Fr3Cs3H2F4 in C2/m | r²SCAN | harmonic average of the effective mass of holes over crystal directions 8.169 m0 | maximum zone-centre phonon frequency ω_max of the modelled cell 676.5 cm^-1 | E_mix (ref. Fr3HF2 and Cs3HF2, both P-3m1) 1.387 meV atom⁻¹
AlNaSi in P-6m2 | AM05 | E_form 0.09 eV/atom